scission of surface-bound CCHCHC into surface-bound CHCHC and a carbon adatom on Ru(0001) was studied in r²SCAN+rVV10//rev-vdW-DF2 (remark: the same calculation in rev-vdW-DF2 missed its lab check), where its activation barrier from the adsorbed reactant equals 1.30 eV.

Mo(CH2CHCH2)(CO)2* → Mo(CO)2* + CH2CHCH2* on Mo(110) was studied in optB88-vdW//rev-vdW-DF2 (remark: the same calculation in rev-vdW-DF2 missed its lab check; the barrier may be too low, as DFT didn't follow the whole path), where its activation barrier from the adsorbed reactant equals 0.67 eV.